- 4H-SiC, Mn(Si) center, 4H polytype, charge -2, spin 5/2, on the hexagonal site of Si, about C3v symmetry, nucleus: C with 4 Si at 1.86 to 1.90 Å, 4.78 Å from the atom with the most spin, mean of 9 alike: r²SCAN on HSE06 geometries net spin on the atom (in its Voronoi cell) 0.011 electrons
- diamond cubic Si in Fd-3m, Al on Si's site next to interstitial Fe, charge +1, spin 2, about Cs symmetry, nucleus: Si with 4 Si at 2.34 to 2.41 Å and 1 Fe at 2.47 Å, 2.47 Å from the atom with the most spin, mean of 2 alike: HSE06 hybrid DFT net spin on the atom (in its Voronoi cell) 0.038 electrons, net s spin on the atom (in its PAW sphere) -0.001 electrons, net p spin on the atom (in its PAW sphere) 0.012 electrons, net d spin on the atom (in its PAW sphere) 0.004 electrons
- β-Si3N4 in P6_3/m, nearest-neighbor Va(N)–O(N) pair, charge -1, spin 1/2, on the N site with 3 Si at a mean 1.73 Å and the N site with 3 Si at a mean 1.74 Å, about Cs symmetry, nucleus: Si with 3 N at 1.73 to 1.78 Å and 1 Si at 2.33 Å, 2.33 Å from the atom with the most spin, mean of 2 alike: PBEsol on HSE06 geometries net spin on the atom (in its Voronoi cell) 0.044 electrons
- monoclinic HfO2, nearest-neighbor N(i)–Si(Hf) pair, charge 0, spin 1/2, about C1 symmetry, nucleus: Hf with 6 O at 2.03 to 2.21 Å and 1 N at 2.32 Å, 2.32 Å from the atom with the most spin: HSE06 hybrid DFT (remark: this charge is never the stable one) net spin on the atom (in its Voronoi cell) -0.001 electrons, net d spin on the atom (in its PAW sphere) -0.003 electrons